{"formula": "NaLiTe", "sg": "Pnma", "case": "(010) surface, 11.4 Å film", "xc": "DFT (PBEsol)", "computed smallest direct gap [eV]": 2.052}
{"formula": "PdP2S6", "sg": "C2", "xc": "r2SCAN+D3(BJ)", "computed smallest direct gap [eV]": 0.957}
{"formula": "CsAgTeS3", "sg": "P21/c", "xc": "hybrid DFT (HSE06)", "computed smallest direct gap [eV]": 2.603}
{"formula": "Pt4S3Se5", "sg": "Pm", "case": "sheet, 2 layers", "xc": "HSE12s", "computed smallest direct gap [eV]": 1.496}
{"formula": "Ge2PtS2Te2", "sg": "C2/m", "case": "isolated sheet, 3-layer slab", "xc": "HSE06+D3", "computed smallest direct gap [eV]": 1.323}
{"formula": "Sr2TaN3", "sg": "C2/c", "case": "(001)-oriented surface, d_slab = 12.5 Å", "xc": "hybrid DFT (HSE06)", "computed smallest direct gap [eV]": 2.727}
{"formula": "BeZnS2", "sg": "Pmn21", "case": "(010)-oriented surface, d_slab = 14.5 Å", "xc": "rev-vdW-DF2+U", "computed smallest direct gap [eV]": 3.116}
{"formula": "Mg2HfO4", "sg": "C2/m", "case": "(110)-oriented surface, d_slab = 12.6 Å", "xc": "LAK", "computed smallest direct gap [eV]": 3.517}
{"formula": "Ag2HgSnS3Te", "sg": "Cm", "case": "(010)-oriented surface, d_slab = 4.1 Å", "xc": "HISS", "computed smallest direct gap [eV]": 2.317}
{"formula": "HfSn2Se6", "sg": "P-31m", "case": "isolated sheet, 1 ML", "xc": "HSE06+D3", "computed smallest direct gap [eV]": 1.452}
{"formula": "In5PAs3Sb", "sg": "Imm2", "case": "(100)-oriented surface, d_slab = 8.7 Å", "xc": "hybrid DFT (HSE06)", "computed smallest direct gap [eV]": 1.255}
{"formula": "Cd2SnSiP4", "sg": "I-4", "case": "(100) surface, 5.8 Å film", "xc": "hybrid DFT (HSE06)", "computed smallest direct gap [eV]": 1.573}